Computed values

r2SCAN gives Zr5Sb3O (Pnma) a net magnetic moment of 0.00 μB/atom. r2SCAN+rVV10 gives MnTaN2 (Cmcm) a net magnetic moment of 0.00 μB/atom. r2SCAN gives Yb3Ni7B2 (R-3m) a net magnetic moment of 0.01 μB/atom. r2SCAN gives ScNiPt2 (P4/mmm) a net magnetic moment of 0.16 μB/atom.